Computed values

## hexagonal lanthanum trichloride (0001) surface [P63/m], thickness t = 6.5 Å
PBEsol results
nearest-neighbor distance averaged over all atoms: 2.774 Å
film thickness measured between the outermost atomic centers: 4.583 Å
minimum nearest-neighbour distance: 2.723 Å